hexagonal Y2MnNiO6 (P-6m2) | PBE (remark: doubtful) | DOS within ~0.2 eV of E_F: 0.223 states/eV per atom | spin polarization around the Fermi energy: 26.34 %
TiNbSi4 (Amm2) | revTPSS | DOS within ~0.2 eV of E_F: 0.405 states/eV per atom